DFT results

formula	space group	case	method	remark	result
bare monoclinic ZrO2(-111)	-	reaction AlMe2(OiPr) → AlMe(OiPr)* + Me* (dissociative adsorption), 1.33 nm² surface cell	r2SCAN+rVV10	-	d(Al–O) of the new bond in the product 1.78 Å; d(C–Zr) of the new bond in the product 2.28 Å
pristine (0001) facet of β-phase Si3N4	-	etch step PF3(g) → F (on 1 Si) + PF2 (on 1 N and 1 Si) (PF3 breaking its P-F bond), 1.50 nm² supercell	HSE06-D3(BJ)//r2SCAN+rVV10	the surface is metastable, as it has a lower form	computed pre-reaction bandgap of the thin slab with surface states 3.77 eV; E_HOMO (slab, before reaction, vs. vacuum) -6.76 eV; vacuum-aligned LUMO level of the starting slab -2.99 eV; computed electronic gap of the thin slab model with surface-bound products, counting surface states 3.77 eV
water attack on cluster-modeled SiGe (GeH2(SiH3)-SiH3) with Ge-Si bond rupture in aqueous solution	-	direct mechanism in pure water, no adduct, 4 extra explicit H2O	ωB97M-V/SMD//B3LYP-D4	this method missed its lab check; a structure keeps a stray imaginary mode; ωB97M-V's barriers for Ge and SiGe are far above those from measured etch rates	overall free-energy barrier ΔG‡ (25 °C, largest climb from the reactants or any earlier minimum) 196.8 kJ mol⁻¹; log10 of the per-bond transition state theory rate in s⁻¹ at 25 °C in pure H2O -21.7
bare Rh(111)	-	Ti atom (in I3Ti; bonded to 3 I, and to 4 Rh of the surface) of reacted TiI4 (split into I3Ti (on Rh) and I (on Rh)), coverage 1.01 per nm²	r2SCAN+rVV10	other products may be lower	minimum Ti–I bond length 2.75 Å; d_max(Ti–I) 3.01 Å; shortest Ti–Rh bond length to the surface 2.22 Å; d_max(Ti–Rh) to the surface 3.03 Å; vertical offset Δz from the highest non-H atom of the pre-adsorption surface 1.8 Å
diamond cubic Si	Fd-3m	Sb_Si-Se_Si pair, charge 0, spin 1/2, about C3v symmetry, nucleus: Si with 3 Si at 2.33 to 2.34 Å and 1 Se at 2.42 Å, with the most spin, mean of 3 alike	r2SCAN on HSE06 geometries	probably depends on the cell's size	spin density integrated over the atom's Voronoi cell 0.105 electrons
scission of surface-bound CHC(C)CHCHC into surface-bound CHCCHCHC and a carbon adatom on the Al termination of Ni2Al3(10-11)	-	-	optB88-vdW//rev-vdW-DF2	the same calculation in rev-vdW-DF2 missed its lab check	transition-state energy relative to the adsorbed reactant 1.09 eV
a shorted capacitor of polar (Pca21) Hf0.5Zr0.5O2 (001) between N-ended ZrN(111) electrodes	-	8 cation planes thick, ordered alloy, rock-salt ZrN strained to fit the film, abrupt single-domain model, polarization counted from cubic fluorite, planes counted from the interface that the polarization points away from	r2SCAN+rVV10	not checked against measurements; the electrode is strained by up to 6.7%; an electrode reconstructed	mean net Bader charge on the cations of cation layer 1 2.62 e; mean net Bader charge on the cations of cation layer 2 2.67 e; mean net Bader charge on the cations of cation layer 3 2.66 e; mean net Bader charge on the cations of cation layer 4 2.67 e; mean net Bader charge on the cations of cation layer 5 2.67 e; mean net Bader charge on the cations of cation layer 6 2.66 e
4H-SiC	-	point defect Si_i, 4H polytype, charge +1, spin 1/2, about C1 symmetry, nucleus: Si with 4 C at 1.87 to 1.89 Å, 2.93 Å from the atom with the most spin	HSE	this charge is never the stable one; probably depends on the cell's size; sensitive to the k-mesh; rough, as it's sensitive to the k-mesh; the isotropic part lacks core polarization	²⁹Si A-tensor principal component of least magnitude -40.2 MHz; ²⁹Si A-tensor principal component of second-largest magnitude -40.5 MHz; ²⁹Si A-tensor eigenvalue of greatest magnitude -44.0 MHz
B3 AlSb	-	point defect Cu_Al	r2SCAN+rVV10	this charge state isn't settled	Q_Bader(Cu), q = 0 0.04 e
Mo3Al	Pm-3n	C at a vacancy trap on the Mo sublattice, C coordinated by 4 Mo and 2 Al, vacancy formation energy included, C referenced to diamond and removed Mo to elemental Mo	r²SCAN	not checked against measurements	heat of solution without zero-point correction 4.17 eV
amorphous indium zinc oxide with an atomic In:Zn ratio of 1:5	-	In atom (bonded to 5 O and 1 H; to 6 O without the defect; 2.00 Å from the defect) at an O vacancy holding one H (charge +1; as H on metal; the missing O was bonded to 2 In and 1 Zn; nearest metals Zn at 2.0 Å, In at 2.1 Å, In at 2.5 Å, Zn at 2.8 Å and Zn at 3.2 Å)	LAK on r2SCAN geometries	such values missed their lab check, which had only other elements; a learned potential made the glass	¹¹⁵In C_Q -152 MHz
a-InGaZnO (In:Ga:Zn = 2:3:1)	-	O atom (bonded to 1 In and 2 Ga; to 3 Ga without the defect; 2.75 Å from the defect) at an O vacancy holding one H (charge +1; as H on metal; the missing O was bonded to 1 In and 2 Ga; nearest metals Ga at 1.8 Å, In at 1.9 Å, Ga at 2.8 Å, Ga at 3.3 Å and Ga at 3.4 Å)	HSE06 on r2SCAN geometries	such values missed their lab check; a learned potential made the glass	oxygen-17 quadrupolar coupling C_Q 5.40 MHz
a Si vacancy with added H near the interface of SiO2 on the polar faces of 4H-SiC	-	0.7 Å into the 4H-SiC from interface 1, the Si face, (0001), of 4H-SiC against SiO2	r²SCAN	one site in one model; this method missed its lab check	length of the C-H bond, charge 0 1.096 Å; harmonic C-H stretch wavenumber, charge state 0 3006 1/cm; C-H stretching-mode wavenumber including anharmonicity, charge state 0 2861 1/cm; harmonic C–²H stretching frequency, charge state 0 2207 1/cm; anharmonic C-deuterium stretching vibrational frequency in the 0 charge state 2129 1/cm
diffusion of the pair of substitutional P and a vacancy on Al sites along the Σ3 (112)[1-10] symmetric tilt grain boundary in L12 Al3Sc	-	-	RPBE	not checked against measurements	activation energy for migration along [1-10] 1.26 eV; activation energy for migration along [11-1] 1.48 eV; minimum migration barrier over directions, relative to the bulk value 0.18 eV; migration barrier in the easiest direction minus the bulk's, plus the segregation energy -1.11 eV
α-cristobalite SiO2(101) with 4.9 single silanols per nm²	-	band of the Si-O stretch of OH bonded to Hf and Si (one mode per cell) at the reacting site before the step O-HfI3* + H2O → O-HfI2(OH)* + HI (earlier: HfI4 binds at O-H and loses I as HI), 1.6 nm² cell	GGA-PBEsol	such values missed their lab check in r2SCAN+rVV10; less sure, as it couples to atoms that were held	vibrational frequency in the harmonic approximation 796 1/cm
HfZrO4	Pc	La on Hf's site next to W on Hf's site, polar orthorhombic phase, Hf and Zr in alternate (001) planes, charge -1, spin 1, about C1 symmetry, nucleus: Zr with 7 O at 2.01 to 2.34 Å, 3.44 Å from the atom with the most spin	PBEsol on HSE06 geometries	-	spin density integrated over the atom's Voronoi cell 0.025 electrons
anatase TiO2(001) hydroxylated to 4.7 terminal OH groups/nm²	-	N atom (in C8H26N4Zr; bonded to 2 C and Zr; one of 2 alike) of reacted Zr(NMe2)4 (turned into C8H26N4Zr (with H2 from the slab, on O)), coverage 0.78 × 10¹⁴ cm⁻²	r2SCAN ΔSCF on r2SCAN+rVV10 geometries	not checked against measurements; the real surface's full reconstruction is left out; other products may be lower	core-level shift (CLS) of N 1s relative to N with 2 C and one Zr as bonded neighbours in the isolated Zr(NMe2)4 molecule 0.29 eV; initial-state N 1s binding-energy shift vs. N bound to 2 C and Zr in Zr(NMe2)4(g) 1.31 eV; ΔBE_FS(N 1s) vs. N bonded to 2 C and Zr in gas-phase Zr(N(CH3)2)4 -1.02 eV
reaction Ru(CH2CHCHCH2)(PhEt)* → Ru(CH2CHCCH2)(PhEt)* + H* on Ru(10-15) precovered with 1.2 PhEt per nm²	-	1.69 nm² cell, PhEt: ethylbenzene	RPBE//rev-vdW-DF2	an adsorbate's ring lies on the surface, and has nearly left its metal	transition-state energy relative to the adsorbed reactant 0.63 eV
reaction Si2Cl6* → 2 SiCl3* on Co/Si-terminated CoSi(100) precovered with 3.4 CO per nm²	-	1.17 nm² surface supercell	harmonic transition-state theory on r2SCAN+rVV10//rev-vdW-DF2	the same calculation in rev-vdW-DF2 missed its lab check on clean surfaces' barriers; any barrier to entering the layer is left out; only an estimate, as no saddle converged; the slab's lower magnetic state isn't used; may be too fast, as any rise to the separated fragments isn't counted	log10 of the reactive sticking coefficient at 300 °C, neglecting site blocking by the layer -3.4
c-BN	-	Be_B-C_N pair, lowest-energy structure taken separately for each charge	HSE	the pair may not be bound; not checked against measurements	ΔV_rel (q = -2, EF = EV) 5.4 Å^3; relaxation volume in charge state -2 with the Fermi level at the conduction band minimum 4.3 Å^3; change in formation energy per unit tensile biaxial strain in the (001) plane for charge state -2 with the Fermi level at the valence band maximum -211 meV/%; strain derivative of the defect formation energy under uniaxial tension along [110], charge state -2, Fermi level at the VBM -107 meV/%
Si interstitial in a-Ti37Al27C36	-	seeded in the largest open-volume sites and relaxed, site-averaged	PBEsol on r2SCAN geometries	the same calculation in r2SCAN missed its lab check; a learned potential made the glass; an estimate, as the glass settled further at some sites; single hops understate the barrier to diffusion	E_sol at the saddle point of the easiest hop, referenced to bulk Si 1.31 eV
a-InGaZnO (In:Ga:Zn = 1:1:2)	-	In atom (bonded to 4 O at 2.06 to 2.16 Å), sample 8, generated by quenching, no defect introduced	LAK on r2SCAN geometries	such values missed their lab check, which had only other elements; a learned potential made the glass	¹¹⁵In C_Q -248 MHz
a Ge dangling bond (backed by three Ge) near the interface of HfO2 on Ge(001)	-	0.7 Å into the Ge from interface 2, the lower (001) face of Ge against HfO2, total charge 0, reaction: among the atoms of Ge• + HCl, a step that breaks Ge-Ge, Hf-O and O-H and forms Ge-H and Hf-Cl	RPBE	one path at one site in one model; the end is hardly a minimum; the products have a lower arrangement; not checked against measurements	EFS relative to neutral DB + HCl(g) 1.44 eV
the reaction Ni(CH2CHCH2)(Cp)* → Ni(CH2CHCH)(Cp)* + H* on Al/Ni-terminated NiAl(110) precovered with 12.8 Al per nm²	-	0.94 nm² cell	r2SCAN+rVV10//rev-vdW-DF2	the same calculation in rev-vdW-DF2 missed its lab check on clean surfaces' barriers; the surface itself rearranges; the clean surface was searched harder than the layer; it binds differently on the clean surface	ΔETS relative to the clean surface (gas-phase reference for both) -1.23 eV